DFT results

With DFT-PBEsol, we obtain for polar orthorhombic (Pca21) Hf0.5Zr0.5O2 with Gd on 6.25% of the cation sites and compensating vacancies on 1.56% of the O sites ((111) film at -3% biaxial strain, one quasi-random Hf15Zr15Gd2O63 cell, uniform polarization reversal with oxygen crossing the cation planes, through Pbcm) (remark: not checked against measurements) a ΔE$_{sw}$ (switching barrier) of 113.3 meV per formula unit, a ΔE between final and initial polarization states, E$_{final}$ − E$_{initial}$, with dopants kept on their original sites of 11.3 meV per formula unit and a switched charge density along c divided by two (P$_s$) of 62.6 μC cm⁻².

With r2SCAN+rVV10, we obtain for Ce-doped polar orthorhombic ZrO$_2$ (Pca2₁) with Ce on 6.25% of cation sites ((001) film with ε$_{xx}$ = ε$_{yy}$ = -3% in the film plane, one Zr$_{30}$Ce$_2$O$_{64}$ SQS supercell, all polar units switched together via the tetragonal phase) (remark: not checked against measurements) a ΔE$_{sw}$ (switching barrier) of 36.5 meV per formula unit, a ΔE between final and initial polarization states, E$_{final}$ − E$_{initial}$, with dopants kept on their original sites of 3.0 meV per formula unit and a switched charge density along c divided by two (P$_s$) of 60.6 μC cm⁻².